the reaction N2H4* → NH2NH* + H* on Ru(0001) precovered with 3.1 Me-amd per nm² (1.59 nm² cell, Me-amd: N,N'-dimethylacetamidinate) was studied in harmonic transition-state theory on r2SCAN+rVV10//rev-vdW-DF2 (remark: the same calculation in rev-vdW-DF2 missed its lab check on clean surfaces' barriers; any barrier to entering the layer is left out), where its log10 of the reactive sticking probability at 300 °C, assuming no blocking by the layer equals -2.5.